Formula; Case; Functional; Remark; Reaction energy of the ligand's uptake [eV]
NiF2(110) facet; reaction Ni* + F* + SiCl4(g) → NiCl* + SiFCl3(g) at a top Ni atom (originally bonded to 5 F), cell area 1.20 nm²; RPBE//r2SCAN+rVV10; "not checked against measurements; a state may be metastable"; -0.29
ZnF2(110) with one added ZnF2 unit; reaction Zn* + F* + SiCl4(g) → ZnCl* + SiFCl3(g) at the added Zn atom (originally bonded to 5 F), 1.65 nm² cell; ωB97M-V//r2SCAN+rVV10; not checked against measurements; -0.95
hexacoordinate site on the (01-12) face of GaF3; reaction GaCl2* + F* + HCl(g) → GaCl3* + HF(g) at a top Ga atom (originally bonded to 6 F), cell area 2.01 nm²; HSE06-D3(BJ)//r2SCAN+rVV10; "not checked against measurements; a state may be metastable"; 0.45
bare r-TiO2(110) (r = rutile); reaction Ti* + HCOOH(g) → Ti(HCOO)* + H* (on O) at a top Ti atom (originally bonded to 5 O), cell area 1.15 nm²; r2SCAN+rVV10; "not checked against measurements; sensitive to the slab's thickness"; -2.21
fluorinated monoclinic ZrO2(-111) surface at a F coverage of 18.0 nm⁻²; reaction Zr(NMe2)* + F* + Ga(NMe2)3(g) → Zr(NMe2)2* + GaF(NMe2)2(g) at a top Zr atom (originally bonded to already come out onto the surface, 6.4 Å from its site, and has 6 F), on a reconstructed surface, cell area 1.33 nm²; HSE06-D3(BJ)//r2SCAN+rVV10; "not checked against measurements; includes a rearrangement of the surface; the surface has many rebuilt forms, and lower ones may exist; the surface is metastable, as it has a lower form"; 0.19
MnCl2(10-14); reaction Mn* + PMe3(g) → Mn(PMe3)* at a top Mn atom (originally bonded to 5 Cl), 1.58 nm² cell; HSE06-D3(BJ)//r2SCAN+rVV10; not checked against measurements; -1.33
α-AlF3(11-20) surface; reaction Al* + PMe3(g) → Al(PMe3)* at a top Al atom (originally bonded to 5 F), cell area 1.39 nm²; ωB97M-V//r2SCAN+rVV10; not checked against measurements; -1.70
HfF4(100); reaction Hf(py)* + pyridine(g) → Hf(py)2* (py = pyridine) at a top Hf atom (originally bonded to 6 F), 1.52 nm² cell; RPBE//r2SCAN+rVV10; "not checked against measurements; a state may be metastable"; 0.11
AgCl(100) facet; reaction Ag(NH3)* + NH3(g) → Ag(NH3)2* at a top Ag atom (originally bonded to 4 Cl), cell area 1.81 nm²; rev-vdW-DF2//r2SCAN+rVV10; "not checked against measurements; a state is an ion pair, not a neutral adsorbed molecule; a state may be metastable; the whole slab distorted, so it may not be the real surface"; -0.67
bare bixbyite Y2O3(111); reaction Y(acac)* + Hacac(g) → Y(acac)2* + H* (on O) at a top Y atom (originally bonded to 5 O), 1.94 nm² cell; r2SCAN+rVV10; "not checked against measurements; a state may be metastable"; -2.02
fluorinated α-Al2O3(0001), with 15.3 F per nm²; reaction Al(OCH3)2* + F* + Si(CH3)3(OCH3)(g) → Al(OCH3)3* + SiF(CH3)3(g) at a top Al atom (originally bonded to 3 O and 3 F), 1.37 nm² cell; RPBE//r2SCAN+rVV10; "not checked against measurements; a state may be metastable"; 0.36
bare bixbyite In2O3(111); reaction In(CH3COO)* + CH3COOH(g) → In(CH3COO)2* + H* (on O) at a top In atom (originally bonded to 5 O), 1.78 nm² cell; rev-vdW-DF2//r2SCAN+rVV10; "not checked against measurements; a state may be metastable"; -0.73
LaF3(0001); reaction La* + F* + Ga(NMe2)3(g) → La(NMe2)* + GaF(NMe2)2(g) at a top La atom (originally bonded to 9 F), 1.33 nm² cell; rev-vdW-DF2//r2SCAN+rVV10; not checked against measurements; 1.05
δ-ZnCl2(100) surface; reaction Zn* + pyridine(g) → Zn(py)* (py = pyridine) at a top Zn atom (originally bonded to 4 Cl), cell area 1.82 nm²; HSE06-D3(BJ)//r2SCAN+rVV10; not checked against measurements; -0.86
β-ZrF4(100) decorated with a single ZrF4 unit; reaction Zr(C2H5)2* + F* + Zn(C2H5)2(g) → Zr(C2H5)3* + ZnF(C2H5)(g) at the added Zr atom (originally bonded to 6 F), cell area 1.54 nm²; HSE06-D3(BJ)//r2SCAN+rVV10; not checked against measurements; 1.69
fluorinated wurtzite ZnO(10-10) with 11.9 F/nm²; reaction Zn* + F* + iPrOH(g) → Zn(OiPr)* + HF(g) at a top Zn atom (originally bonded to 4 F and 1 O), cell area 1.34 nm²; ωB97M-V//r2SCAN+rVV10; "not checked against measurements; the surface is metastable, as it has a lower form"; -0.32
GaN(0001), with three F for every four top Ga atoms; reaction Ga(CH3)2* + F* + Al(CH3)3(g) → Ga(CH3)3* + AlF(CH3)2(g) at a top Ga atom (originally bonded to 3 N and 3 F), cell area 1.40 nm²; r2SCAN+rVV10; "not checked against measurements; a state may be metastable; the polar slab has an unscreened field"; -0.32
amorphous-phase HfO2, θ(F) = 6.7 nm⁻²; reaction Hf* + F* + HBr(g) → HfBr* + HF(g) at a top Hf atom (originally bonded to 5 F and 1 O), cell area 1.19 nm²; r2SCAN+rVV10; "not checked against measurements; one patch of a glass that a learned potential made; the surface is metastable, as it has a lower form"; 0.16
NiCl2(10-14) carrying one additional NiCl2 formula unit; reaction Ni* + pyridine(g) → Ni(py)* (py = pyridine) at the added Ni atom (originally bonded to 4 Cl), cell area 1.44 nm²; HSE06-D3(BJ)//r2SCAN+rVV10; not checked against measurements; -2.03
HfOF2 in amorphous form; reaction HfBr2* + F* + SiBr4(g) → HfBr3* + SiFBr3(g) at a top Hf atom (originally bonded to 6 F), cell area 1.39 nm²; rev-vdW-DF2//r2SCAN+rVV10; "not checked against measurements; a state may be metastable; one site of one small amorphous model"; -0.04
fluorinated β-Ga2O3 (010) surface with an F coverage of 11.6 nm⁻²; reaction Ga(Me2amd)* + F* + H(Me2amd)(g) → Ga(Me2amd)2* + HF(g) (Me2amd = N,N'-dimethylacetamidinate) at a top Ga atom (originally bonded to 3 F and 2 O), cell area 1.37 nm²; r2SCAN+rVV10; "not checked against measurements; a state may be metastable; the surface is metastable, as it has a lower form"; 0.29
AlOF in amorphous form; reaction Al(HCOO)* + F* + HCOOH(g) → Al(HCOO)2* + HF(g) at a top Al atom (originally bonded to 4 F and 2 O), on a reconstructed surface, cell area 1.39 nm²; rev-vdW-DF2//r2SCAN+rVV10; "not checked against measurements; a state may be metastable; one site of one small amorphous model"; 0.14
SrF2(111) facet; reaction Sr* + F* + CH4(g) → Sr(CH3)* + HF(g) at a top Sr atom (originally bonded to 7 F), cell area 1.29 nm²; r2SCAN+rVV10; not checked against measurements; 3.21
HfF4(100) facet; reaction Hf(CH3COO)2* + F* + CH3COOH(g) → Hf(CH3COO)3* + HF(g) at a top Hf atom (originally bonded to 6 F), cell area 1.52 nm²; rev-vdW-DF2//r2SCAN+rVV10; not checked against measurements; -0.28